Calculated properties

compound	symmetry	system	functional	remark	result
Sr₂Sb₃AsP₂	P1	-	GGA-PBEsol	-	formation energy -0.5 eV/atom
C₁₀H₁₂P₂	P1̄	-	r2SCAN+D3(BJ)	-	volume 10 Å³/atom
Au₃Cd₂AsO₆	C2/m	-	MACE-MPA-0 (machine-learned potential)	-	formation energy -0.8 eV/atom
Pb₃MgSe₄	R3̄m	-1.5% uniaxial strain along [1-100]	r2SCAN meta-GGA	-	electron effective mass 0.24 m_e
Pb4Sn2S3Te3	P3m1	-	GGA-PBEsol	-	formation energy -0.4 eV/atom
YGe₂	Cmcm	-	MACE-MPA-0 (machine-learned potential)	-	formation energy -0.6 eV/atom
NaCrTe₂	R3̄m	-	GGA-PBEsol	-	formation energy -0.3 eV/atom
Sn₃PbO₈	Immm	-	SevenNet-l3i5 (machine-learned potential)	-	volume 13 Å³/atom
TaSe₂	Fmm2	-1% biaxial strain in the (010) plane	rVV10	-	density of states within about 0.2 eV of the Fermi level 0.842 states/eV per atom; mean Fermi velocity 2.522 10⁵ m/s; energy relative to the unstrained cell 2.808 meV/atom; mean in-plane stress, positive in tension -1.989 GPa
Sc₆CuTeSe	P6̄2c	-	r2SCAN meta-GGA	-	density 4.760 g/cm³; mean distance to the nearest neighbour 2.828 Å; lattice constant a 7.639 Å; lattice constant c 7.453 Å
TaSi₃C₄	Amm2	at 3 GPa	r2SCAN meta-GGA	-	lattice constant a 3.133 Å; lattice constant b 6.383 Å; lattice constant c 8.980 Å; density 5.793 g/cm³; mean distance to the nearest neighbour 1.911 Å; shortest distance from Si to its first shell of neighbours 1.882 Å
Na2ZnSnS4	I-42m	-	r2SCAN meta-GGA	-	volume 25 Å³/atom
In₃PAs₂	Immm	-	MACE-MPA-0 (machine-learned potential)	-	lowest optical phonon at the zone centre (negative if imaginary) 48.73 cm⁻¹
FeNb₂S₆	Cm	-0.8% uniaxial strain along [010]	PET-OMat-S+D3(BJ) (machine-learned potential)	-	volume 17 Å³/atom
CaCdPH	P63mc	-1% biaxial strain in the (0001) plane	TASK	-	calculated smallest direct gap 2.764 eV
Fe₉Al₃O₂	P3̄m1	-	r2SCAN meta-GGA	doubtful: it includes the strain energy of another functional's geometry	formation energy -0.2 eV/atom